## amorphous InGaZnO4, Zn atom (bonded to 5 O; 2.62 Å from the defect) at interstitial H (charge -1; as a hydroxyl; nearest metals Zn at 2.6 Å, Zn at 2.7 Å, In at 2.7 Å, Ga at 3.1 Å and Ga at 3.3 Å)
r²SCAN results
remark: not checked against measurements; a learned potential made the glass; metals trap two of the electrons, and in HSE06 such forms are almost never as stable as charge +1; includes a lasting rearrangement of the glass; without the cell's charged background, about 0.2 eV higher per unit of positive charge; with the core hole its sign may differ
initial-state Zn 1s binding energy relative to the average for zinc in the defect-free film: 0.28 eV
initial-state chemical shift of the Zn 1s XPS binding energy from the same atom's defect-free value: 0.24 eV